amorphous InGaZnO4, In atom (bonded to 5 O at 2.02 to 2.40 Å), defect-free, quenched sample 8 by HSE06 on r2SCAN geometries (remark: such values missed their lab check, which had only other elements; a learned potential made the glass) → nuclear quadrupole interaction constant C_Q(¹¹⁵In) 325 MHz
monoclinic HfO2, Ni interstitial defect (Ni_i), charge +1, spin 1/2, about Ci symmetry, nucleus: Hf with 7 O at 2.08 to 2.24 Å and 1 Ni at 2.48 Å, 2.48 Å from the atom with the most spin, mean of 2 alike by HSE06 hybrid DFT (remark: hardly checked against measurements for such a metal; the isotropic part lacks core polarization) → isotropic hyperfine coupling constant of ¹⁷⁷Hf -8.81 MHz, dipolar ¹⁷⁷Hf hyperfine coupling constant T (A∥ = a_iso + 2T) -0.68 MHz
an isolated pair of neutral Ge and I atoms, lowest electronic state found by scalar-relativistic r2SCAN → relative energy E_rel of the second-lowest vs. the lowest electronic configuration found at 0.3 Å 0.18 eV, relative energy E_rel of the second-lowest vs. the lowest electronic configuration found at 0.35 Å 0.93 eV, relative energy E_rel of the second-lowest vs. the lowest electronic configuration found at 0.45 Å 0.79 eV, relative energy E_rel of the second-lowest vs. the lowest electronic configuration found at 0.5 Å 0.93 eV, relative energy E_rel of the second-lowest vs. the lowest electronic configuration found at 0.6 Å 0.12 eV, relative energy E_rel of the second-lowest vs. the lowest electronic configuration found at 0.7 Å 0.05 eV
bare Mo(110), N atom (in C8H24N4Ta; bonded to 2 C and Ta, and to Mo of the surface; N-C 1.46 to 1.47 Å, N-Ta 2.15 Å, N-surface Mo 2.27 Å) of reacted Ta(NMe2)5 (split into C8H24N4Ta (on Mo) and C2H6N (on Mo)), coverage 0.89 per nm² by PBEsol ΔSCF on r2SCAN+rVV10 geometries (remark: not checked against measurements; other products may be lower) → ΔE_B(N 1s) relative to the site-averaged E_B of N bound to 2 C and Ta in PDMAT vapor, after adding the adsorbate-free surface's work function 0.83 eV
amorphous In-Zn-O with In:Zn = 1:1, O atom (bonded to 3 In and 1 Zn at 1.90 to 2.32 Å), defect-free, melt-quenched sample 4 by LAK on r2SCAN geometries (remark: such values missed their lab check; a learned potential made the glass) → C_Q (e²qQ/h) of ¹⁷O -2.58 MHz
Rh (Fm-3m), substitutional Si (SiRh) by r2SCAN meta-GGA (remark: the same calculation in PBEsol missed its lab check) → relaxation volume -1.7 Å³, slope of the defect formation energy versus biaxial strain in the (111) plane (tensile positive) 44 meV/%, ∂E_form/∂ε for [100] uniaxial loading with free lateral relaxation, tensile strain positive 12 meV/%
gaseous OsO2F2, name: difluorodioxoosmium by r2SCAN-D4//ωB97X-D3(BJ) (remark: not checked against measurements) → IP_vert 10.43 eV, adiabatic ionisation energy 10.10 eV, electron affinity (vertical) 1.95 eV, AEA 2.95 eV, first VDE of the corresponding monoanion 3.72 eV
vacant O site near the interface of orthorhombic-phase Hf0.5Zr0.5O2(100) on amorphous SiO2, 1.8 Å from interface 2 on the o-Hf0.5Zr0.5O2 side, site with 1 Hf and 2 Zr neighbours by TASK (remark: one site in one model; not converged with the cell's size; the same calculation in HSE06 missed its lab check) → U_eff = E(q+1) + E(q−1) − 2E(q) at q = +1 0.19 eV